Computed values

Within PBEsol ΔSCF on HSE06 geometries, an Al atom (bonded to 1 F at 1.76 Å and 4 O at 1.78 to 2.03 Å; bonded to the added F; 0.7 Å into the amorphous Al2O3 from the interface) at an O vacancy with added H and F (charge +2; 0.6 Å into the amorphous InGaZnO4 from the interface) in a stack of a-Al2O3/a-InGaZnO4 stack (remark: atoms' shifts narrowly missed their lab check; one small model of the interface; includes a wider rearrangement of the stack; an unsure alignment; the frozen core made Al's shifts 12% off in test molecules) is found to have a core-level Al 2p binding-energy shift (relative to the same atom without the defect) of 0.97 eV, an initial-state part of the Al 2p shift (relative to the same atom without the defect) of 0.92 eV and a final-state (screening) part of the Al 2p shift (relative to the same atom without the defect) of 0.05 eV.

A substitutional sulfur impurity at the nitrogen site complexed with a substitutional scandium impurity at the aluminum site (S_{N}–Sc_{Al}) in AlN (charge +1, atom: Al with 3 N at 1.85 to 1.86 Å and 1 S at 2.20 Å, 2.2 Å from the defect) was studied in HSE06 ΔSCF on r2SCAN geometries (remark: such values missed their lab check, which had only other elements), where its core-level Al 2p binding-energy shift (relative to the perfect crystal) equals 0.65 eV.

Within PBEsol ΔSCF on r2SCAN geometries, a substitutional zirconium impurity at the aluminum site complexed with a substitutional zirconium impurity at the aluminum site (Zr_{Al}–Zr_{Al}) in alpha-Al2O3 (charge -2, atom: Al with 6 O at 1.72 to 2.07 Å, 3.3 Å from the defect) (remark: such values missed their lab check, which had only other elements) is found to have a core-level Al 2p binding-energy shift (relative to the perfect crystal) of -1.20 eV.

Within HSE06 ΔSCF, an Al atom (bonded to 4 O at 1.76 to 1.81 Å; 2.6 Å from the defect's centre; 3.3 Å into the amorphous Al2O3 from the interface) at an O vacancy (charge +2; 5.2 Å into the amorphous Al2O3 from the interface) in a stack of a-Al2O3/a-SiO2 stack (remark: atoms' shifts narrowly missed their lab check; one small model of the interface; includes a wider rearrangement of the stack; the frozen core made Al's shifts 12% off in test molecules) is found to have a core-level Al 2p binding-energy shift (relative to the mean line inside the amorphous Al2O3 without the defect) of 0.88 eV.